Calculated properties

Hf$_4$InC$_2$P (P$\bar{6}$m2, no. 187) by r²SCAN → V$_{zz}$(P) 0.01 ×10²¹ V/m²
Ba$_2$Mg$_2$Sb$_2$O (P6$_3$/mmc, no. 194) by r²SCAN+rVV10 shifted to the HSE06 gap → refractive index n (λ → ∞) 2.77, optical permittivity ε$_{opt}$ 7.68, n(589 nm) 3.42, Δn(λ → ∞) 0.320, birefringence at a wavelength of 589 nm 0.673, direct absorption edge (α = 1 μm⁻¹) 2.17 eV
VSb(SeO$_3$)$_4$ (P2$_1$/c, no. 14) by r²SCAN → dE_g/dP 15.2 meV/GPa, calculated derivative of the band gap with respect to ln V -0.66 eV, calculated direct-gap volume deformation potential a$_V$ -0.21 eV, logarithmic volume derivative of the magnetic moment 0.05, bulk modulus 43.4 GPa
NaFeO2 (P41212) by r²SCAN+SOC → magnetocrystalline anisotropy constant -0.023 MJ/m³, magneto-crystalline anisotropy energy E$_{MCA}$ -0.0079 meV per magnetic atom
CsCl-type NaCl by r²SCAN → energy separation between the two highest valence bands 1.69 eV
C$_{32}$H$_{32}$Br$_2$N$_4$Pd (P$\bar{1}$, no. 2) by r²SCAN+rVV10 → Bader partial charge averaged over N sites -1.26 e, Bader partial charge averaged over H sites 0.07 e, Bader partial charge averaged over Pd sites 0.63 e, Bader partial charge averaged over C sites 0.09 e, Bader partial charge averaged over Br sites -0.49 e
La$_4$IrPdTe$_2$ (P2/m, no. 10) by r²SCAN+rVV10 → plasma frequency ω$_p$ 2.91 eV, root mean square (RMS) electron velocity on the Fermi surface 3.50 ×10⁵ m/s, ρ$_{0λ}$ product 22.8 ×10⁻¹⁶ Ω m², minimum plasma frequency 2.68 eV, largest principal plasma frequency 3.13 eV, resistivity scaling figure of merit ρλ for the best axis 20.9 ×10⁻¹⁶ Ω m²
RbSb$_4$F$_{13}$ (I4/m, no. 87) by r²SCAN+rVV10 → energy separation between the two highest valence bands 0.01 eV